DFT results

Calculations on Ag2 Ca1 O2 (C2/c) with revPBE yield a GH of 11.87 GPa, a Hill Young's modulus EH of 32.33 GPa, a Poisson's ratio from the Hill-averaged bulk and shear moduli of 0.362, a vL (polycrystal) of 3.319 km/s and a transverse sound velocity vt of the polycrystalline aggregate of 1.544 km/s.
With GGA-PBE, we obtain for La2 N1 P1 (P4/mmm) a GH of 53.50 GPa, a Hill Young's modulus EH of 133.1 GPa, a c11 of 155.0 GPa, a c12 of 62.03 GPa, a c13 of 42.12 GPa and a c33 of 175.8 GPa.